DFT results

GeH4 adsorbed on TiN(111), with a full layer of O in the places of the next N, coverage 1.08 per nm², intact by r2SCAN+rVV10 (remark: an idealized termination) → closest nonbonded contact between adsorbate Ge and surface O 3.14 Å, largest change in germanium-hydrogen bond length on adsorption 0.003 Å
GeH4 on the siloxane-terminated α-quartz SiO2(0001) surface, undissociated, 0.70 molecules/nm² by r2SCAN+rVV10 → closest nonbonded contact between adsorbate Ge and surface O 3.29 Å, largest change in germanium-hydrogen bond length on adsorption 0.003 Å